Calculated properties

At the HISS level, Sb$_{Hf}$ in HfZrO$_{4}$ (hafnium zirconate) (Pc) (μ$_{tot}$(q = 0) = 1 μB, μ$_{tot}$(q = -1) = 0 μB) (remark: one charge is never the lowest (negative U); such values missed their lab check) shows a vertical emission energy if radiative (electron capture at charge 0) of 1.63 eV and a vertical photoionization energy (electron release from charge -1) of 4.27 eV.
According to HISS, C$_{O}$ in hexagonal lanthanum(III) oxide (spin-polarized, total moment 0 μB at charge state +6 and 1 μB at charge state +5, not the lowest-energy structure but a metastable one at charge state +6) (remark: one charge is never the lowest (negative U); an unsure charge correction; the host also self-traps holes; such values missed their lab check) has a vertical emission energy if radiative (hole capture at charge +5) of 0.99 eV and a vertical photoionization energy (hole release from charge +6) of 5.10 eV.
At the HSE06 level, the N$_{O}$–V$_{O}$ pair in monoclinic hafnium dioxide (P2$_{1}$/c) (3-fold Hf-coordinated O site (mean distance 2.08 Å) and 3-fold Hf-coordinated O site (mean distance 2.08 Å), total magnetic moment 0 μB for q = +3 and 1 μB for q = +2, metastable configuration for q = +3) (remark: a lower electronic state was found; one charge is never the lowest (negative U); such energies were too low in their lab check) shows a vertical emission energy if radiative (electron capture at charge +3) of 0.75 eV.
At the HISS level, Sb$_{Ga}$ in beta-gallia (C2/m) (Ga site, CN = 6 (O), d$_{avg}$ = 2.00 Å, M = 1 μB (q = +1), 0 μB (q = 0)) (remark: one charge is never the lowest (negative U); such values missed their lab check) shows a vertical emission energy if radiative (electron capture at charge +1) of 0.09 eV and a vertical photoionization energy (electron release from charge 0) of 2.83 eV.
According to HISS, Si on C's site next to interstitial H in 4H-SiC (P63mc) (on the hexagonal site of C, net spin 1 μB at charge 0 and 0 μB at charge -1, in a metastable form at charge -1) (remark: one charge is never the lowest (negative U); such values missed their lab check) has a vertical emission energy if radiative (electron capture at charge 0) of 0.70 eV, a vertical photoionization energy (electron release from charge -1) of 2.56 eV, a vertical emission energy if radiative (hole capture at charge -1) of 1.12 eV and a vertical photoionization energy (hole release from charge 0) of 2.98 eV.
According to DD-r2SCAN, the F$_{O}$–V$_{In}$ pair in bixbyite indium sesquioxide (In site, CN = 6 (O), d$_{avg}$ = 2.19 Å, M = 2 μB (q = +2), 1 μB (q = +1)) (remark: the same atoms are lower as another defect; such values missed their lab check) has a vertical emission energy if radiative (electron capture at charge +2) of 1.18 eV and a vertical photoionization energy (electron release from charge +1) of 3.42 eV.
At the r2SCAN level, Zn$_{Zr}$ in baddeleyite (zirconium oxide) (μ$_{tot}$(q = +2) = 2 μB, μ$_{tot}$(q = +1) = 1 μB) (remark: the same atoms are lower as another defect; one charge is never the lowest (negative U); such energies were too low in their lab check) shows a vertical emission energy if radiative (electron capture at charge +2) of 3.12 eV.
According to r2SCAN, the C$_{O}$–F$_{O}$ pair in low quartz (silicon(IV) oxide) (μ$_{tot}$(q = +1) = 0 μB, μ$_{tot}$(q = 0) = 1 μB) (remark: such energies were too low in their lab check) has a vertical emission energy if radiative (electron capture at charge +1) of 4.82 eV and a vertical photoionization energy (hole release from charge +1) of 1.78 eV.